Calculated properties

| Crystal | Space group | System | Theory | Remark | Result | experiment |
|---|---|---|---|---|---|---|
| Cd2SSe | #38 | - | rVV10 | - | density 5.749 g/cm³; mean nearest-neighbor separation 2.718 Å; length of lattice vector a 3.943 Å; lattice constant b 3.876 Å; c 12.70 Å; average distance from the Cd site to its 5 nearest neighbors 2.780 Å | - |
| MnS | R-3m | - | PBEsol | - | density 4.528 g/cm³; mean nearest-neighbor separation 2.517 Å; length of lattice vector a 3.574 Å; c 8.654 Å; average distance from the S site to its 6 nearest neighbors 2.517 Å | MnS (Fm-3m): density 4 g/cm³ |
| Ti | Im-3m | - | PBE | - | density 4.620 g/cm³; mean nearest-neighbor separation 2.817 Å; length of lattice vector a 3.252 Å; average distance from the Ti site to its 8 nearest neighbors 2.817 Å | density 4.32 g/cm³ (β, bcc, high-temperature phase, actual measurement temperature unclear), a = 3.33 Å (β, bcc, phase stable above 900 C) |
| TiSi3O8 | C2/m | - | PBE | - | density 4.147 g/cm³; mean nearest-neighbor separation 1.799 Å; length of lattice vector a 8.632 Å; lattice constant b 5.560 Å; c 4.341 Å; lattice parameter β (conventional cell) 90.84 degrees | - |
| tungsten pentoxide | #65 | - | rev-vdW-DF2 | - | density 8.148 g/cm³; mean nearest-neighbor separation 1.916 Å; length of lattice vector a 3.957 Å; lattice constant b 12.10 Å; c 3.810 Å; average distance from the W site to its 5 nearest neighbors 1.931 Å | - |
| In2GaN3 | #8 | - | PBEsol | - | density 6.733 g/cm³; mean nearest-neighbor separation 2.034 Å; length of lattice vector a 17.70 Å; lattice constant b 3.398 Å; c 5.929 Å; lattice parameter β (conventional cell) 109.1 degrees | - |
| SnSeTe | P3m1 | - | PBE+D3(BJ) | - | density 6.548 g/cm³; mean nearest-neighbor separation 2.912 Å; length of lattice vector a 3.955 Å; c 24.36 Å; average distance from the Sn site to its 6 nearest neighbors 2.961 Å | - |
| B4P2AsSb | #8 | - | PBE | - | density 4.518 g/cm³; mean nearest-neighbor separation 2.012 Å; length of lattice vector a 11.28 Å; lattice constant b 3.393 Å; c 5.889 Å; lattice parameter β (conventional cell) 99.96 degrees | - |
| PbFeZr2O6 | #123 | - | PBEsol | - | density 6.529 g/cm³; mean nearest-neighbor separation 2.202 Å; length of lattice vector a 4.102 Å; c 8.185 Å; average distance from the Fe site to its 12 nearest neighbors 2.851 Å | - |
| NaLaMn2O6 | #123 | spins alternating (001) planes | PBEsol | - | density 5.786 g/cm³; mean nearest-neighbor separation 2.007 Å | - |
| iron(II) oxide | #131 | - | PBE | not the ground state | density 5.825 g/cm³; mean nearest-neighbor separation 1.915 Å; length of lattice vector a 2.797 Å; c 5.234 Å; closest interatomic contact involving iron 1.915 Å | FeO (cubic, Fm-3m): density 5700 kg/m³ (298 K) |
| bismuth monoselenide | #225 | - | PBE+D3(BJ) | - | density 8.548 g/cm³; mean nearest-neighbor separation 3.035 Å; length of lattice vector a 6.071 Å; closest interatomic contact involving bismuth 3.035 Å | a = 5.99 Å (halite, 298 K); BiSe (hexagonal, P-3m1): density 8.4 g/cm³ |
| Sn2Si5Ge7 | Imm2 | Imm2 order with 48% unlike pairs | r2SCAN | - | density 4.537 g/cm³; mean nearest-neighbor separation 2.429 Å; length of lattice vector a 4.030 Å; lattice constant b 28.21 Å; c 5.708 Å | - |
| Hg4Ga4SSe7 | #156 | - | r²SCAN+D3(BJ) | - | density 6.974 g/cm³; mean nearest-neighbor separation 2.571 Å; length of lattice vector a 3.720 Å; c 33.10 Å; average distance from the Hg site to its 4 nearest neighbors 2.746 Å | - |
| ZrSSe | #10 | - | r²SCAN+D3(BJ) | - | density 4.625 g/cm³; mean nearest-neighbor separation 2.605 Å; length of lattice vector a 6.045 Å; lattice constant b 3.726 Å; c 6.449 Å; lattice parameter β (conventional cell) 91.13 degrees | - |
| cubic perovskite BTO | - | -1.6% biaxial strain in the (001) plane | PBEsol | - | density 6.309 g/cm³; mean nearest-neighbor separation 2.127 Å; minimum distance from Ba to its nearest neighbors 2.764 Å; maximum first-shell bond length around barium 2.803 Å; strain component in the direction normal to (001) 1.156 % | unstrained BaTiO3 (cubic, Pm-3m): density 6.017 g/cm³ (above 393 K) |